Computed values

With r²SCAN+rVV10, we obtain for WV2S4Se2 (space group No. 156) a total magnetic moment per atom of 0.2 μB per atom.
With rev-vdW-DF2, we obtain for ZrTaNbReS8 (space group No. 8) an electronic density of states near the Fermi level (within about 0.4 eV) of 0.350 states/eV per atom.
With DFT-LDA, we obtain for a two-dimensional crystal of arsenic triselenide (remark: without LO-TO splitting) a highest optical phonon frequency at Γ of 259 cm^-1.
With PET-OMat-S (machine-learned potential), we obtain for CuHfF6 (space group No. 148) a mean atomic volume of 15 A^3/atom.
With GGA-PBEsol, we obtain for CaZnCdSO6 (space group No. 146) (remark: doubtful) a mh* (harmonic average over directions) of 6.111 m₀.
Calculations on CeYCu4In2 (space group No. 123) with MACE-MPA-0 (machine-learned potential) yield a G_VRH of 38.91 GPa, an E_VRH of 101.4 GPa, a C11 of 140.5 GPa, a C12 of 55.34 GPa, a C13 of 62.76 GPa and a C33 of 127.0 GPa.
Calculations on Sc2MnPt9 (space group P4/mmm) with GGA-PBEsol yield a mean atomic volume of 15 A^3/atom.
With DFT-LDA, we obtain for VOCl2 (space group C2/m) (on the lattice of NbOCl2) a total magnetic moment per atom of 0.2 μB per atom.
With WC, we obtain for B2PAs (space group No. 160) (biaxially strained by +1.2% in the (10-10) plane) a mh* (harmonic average over directions) of 0.258 m₀.
Calculations on YRhH6 (space group No. 166) with DFT-LDA yield a calculated lowest direct bandgap of 1.697 eV.
Calculations on wurtzite gallium arsenide (strained +5.4% in shear between [0001] and [1-100]) with HSE yield an energy at which optical absorption first reaches 10 per micrometre of 2.768 eV, an optical reflectance for 589 nm light of 30.39 %, a n(589 nm) of 3.450, an extinction coefficient k at 589 nm of 0.150, a n(193 nm) of 1.911 and an extinction coefficient k at 193 nm of 2.896. In the lab, unstrained GaAs (F-43m) shows a refractive index of 3.43 (single crystal, infrared).
Calculations on Sn6S2SeTe3 (space group No. 12) with optB88-vdW (remark: doubtful: it includes the strain energy of another functional's geometry) yield a formation energy from the elements of -0.5 eV atom⁻¹.
With GGA-PBEsol, we obtain for TiVCr2N4 (space group No. 47) (remark: doubtful) a formation energy from the elements of -1.1 eV atom⁻¹.
Calculations on FeSCl7 (space group No. 1) with vdW-DF2 yield a largest atomic spin magnetic moment of 3.666 Bohr magnetons.
Calculations on GaSCl (space group No. 38) (biaxially strained by +0.75% in the (001) plane) with PET-OMAD-S+D3(BJ) (machine-learned potential) (remark: doubtful: it relaxed to a cell whose proportions differ from the given one's by over 8%) yield a strain energy per atom of 0.653 meV per atom and a ⟨σ∥⟩ (tension positive) of 0.587 GPa.
Calculations on Li2SrGeS3Se (space group Cm) with PET-OMat-S (machine-learned potential) yield a formation energy from the elements of -1.2 eV atom⁻¹.